r2SCAN+D3(BJ)-ATM gives the Sr₂Pt₄Si₃ (1 0 0) surface (I4̄m2) (8.3 Å thick film) (remark: doubtful: it includes the strain energy of another functional's geometry) a surface energy of 1.3 J/m2.
LDA gives SrCaIr3Rh (R3m) a density of states within about 0.4 eV of the Fermi level of 1.057 states/eV per atom.
r2SCAN+SOC gives the Ta₂WMo₈ (0 0 1) surface (C2/m) (20.5 Å thick film) a density of states within about 0.2 eV of the Fermi level of 0.631 states/eV per atom.
r2SCAN+rVV10 gives a sheet of PdV2Te6 (C2/m) (1 layer) a computed band gap of 0.0 eV.
BEEF-vdW gives a nanosheet of BaPb₂C₂O₆F₂ (R3̄m) (thickness of 2 layers) an ionization energy of 5.5 eV.
HSE06 predicts that a (010) film of GaAl2N3 (about 14 Å thick ({110} on the underlying cubic axes), with Sc for the outermost Al) has an ionization energy of 4.9 eV.
PBEsol predicts that Fr₄RbBr₅ (Immm) has a shear modulus (Hill average) of 5.49 GPa, a Young's modulus (Hill average) of 14.35 GPa, a Poisson's ratio (Hill average) of 0.306, a longitudinal speed of sound in a polycrystal of 2.021 km/s and a transverse speed of sound in a polycrystal of 1.069 km/s.
r²SCAN predicts that Cd substituting for Tl in K2TlInO4 (P2/m) (1 in 6) has a net spin moment of the cell of 1 μB and a largest spin moment on one atom of 0.186 μB.
SCAN+rVV10 gives the point defect Sb_{Sn} in NbSnS₂Se₂ (P3̄m1) (1/4 substitution) (remark: doubtful: it includes the strain energy of another functional's geometry) a substitution energy of 1.2 eV.
r2SCAN+rVV10 predicts that the point defect Sr_{K} (10-fold site) in K₅PdO₂Br (P4/mmm) (1/20 substitution) (remark: doubtful: the moment doesn't fit the electron count, so bands are partly filled on this k-mesh) has a computed widest gap near the Fermi level of 0.541 eV and a computed gap between filled and empty levels of 0.000 eV.
HISS gives the WTiC₂ (101̄0) surface (P31m) (5.9 Å thick film) (remark: doubtful: it includes the strain energy of another functional's geometry) a surface energy of 2.4 J/m2.
r²SCAN gives the Pb₅SSe₃Te (0 1 0) surface (Cm) (4.3 Å thick film) a computed smallest direct gap of 1.768 eV.